Simulation summary

| Crystal | Case | Functional | Remark | Result |
|---|---|---|---|---|
| the reaction Si3H8* + Br* → SiH3SiH2SiH2* + HBr* on Si-terminated NbSi2(10-12) | - | RPBE//rev-vdW-DF2 | only an estimate, as no saddle converged | activation barrier from the separately adsorbed reactants 1.50 eV |
| added Ir atom in a-Pd<sub>78</sub>Cu<sub>6</sub>Si<sub>16</sub> | largest-void insertion with ionic relaxation, mean of the per-site values | RPBE on r2SCAN geometries | not checked against measurements; a learned potential made the glass | solution energy (against bulk Ir) 1.08 eV; solution energy at the easiest hop's saddle (against bulk Ir) 1.97 eV |
| As dangling bond (backed by one Al, one Ga and one In) with added F near the interface of Al2O3 on As-terminated In0.5Ga0.5As(001) | interface 1 (Al<sub>2</sub>O<sub>3</sub> on the upper As-terminated In<sub>0.5</sub>Ga<sub>0.5</sub>As(001) face), 1.1 Å into the In<sub>0.5</sub>Ga<sub>0.5</sub>As | r²SCAN | one site in one model; the site was built around H, so may be tight; a lower structure may be missing; the passivant doesn't stay bonded at the defect; the defect moves or rebonds away from this site; not checked against measurements | passivation reaction energy (negative if exothermic) exchanging atoms with F2 molecules (Fermi level at mid-gap of In0.5Ga0.5As) -4.55 eV; passivation reaction energy (negative if exothermic) from HF, releasing 1/2 H2 (Fermi level at mid-gap of In0.5Ga0.5As) -1.73 eV |
| dual cation-doped m-Hf<sub>0.5</sub>Zr<sub>0.5</sub>O<sub>2</sub> (P21/c) with Al on 12.5% and Ti on 6.25% of cation sites and charge-compensating vacancies on 3.12% of O sites | cell and ions relaxed to zero stress, single Hf<sub>13</sub>Zr<sub>13</sub>Al<sub>4</sub>Ti<sub>2</sub>O<sub>62</sub> SQS cell | r2SCAN+rVV10 | not checked against measurements; a more distorted form of the stress-free polar phase is lower | energy relative to the polar Pca21 phase -55.8 meV per formula unit |